Simulation summary

Within hybrid DFT (HSE06), Ti2Cr2CN in Imma is found to have a formation energy of -0.61 eV/atom.
Within DFT (r2SCAN), AlAs<sub>2</sub>Ga<sub>2</sub>P in P3m1 (+0.75% biaxial strain parallel to (0001)) is found to have a strain normal to the (0001) plane of -0.346 %.
CdNa<sub>2</sub>S<sub>4</sub>Sn in I-4 (+2.25% [110]/[001] shear strain) was studied in r²SCAN+D3(BJ), where its mean electronic relative permittivity equals 4.152 and its long-wavelength refractive index (mean over directions) equals 2.038.
Within DFT (r2SCAN), Ca2Cu2PAs in P-6m2 (-1.6% uniaxial strain along [1-100]) is found to have a lowest optical phonon at the zone centre (negative if imaginary) of 90.01 cm⁻¹.
Within hybrid DFT (HSE06), CdPbSe<sub>2</sub>Te<sub>2</sub>Zn<sub>2</sub> in Cm is found to have a theoretical smallest direct gap of 2.080 eV.
Al4S4TeSe in Imm2 was studied in r²SCAN+D4, where its formation energy equals -1.14 eV/atom.
Nb8CuAg3 in I4mm was studied in DFT (PBEsol), where its density of states within about 0.4 eV of the Fermi level equals 0.835 states/eV per atom, its shear modulus (Hill average) equals 29.87 GPa, its Young's modulus (Hill average) equals 84.70 GPa, its highest zone-centre vibration of the computed cell equals 237.7 cm⁻¹, its energy of mixing from Nb2Cu and Nb2Ag in the P4/nmm structure equals 11.99 meV/atom and its Poisson's ratio (Hill average) equals 0.418.
AlHfIrRu in F-43m was studied in GW (G0W0 from HSE06), where its theoretical band gap equals 0.79 eV.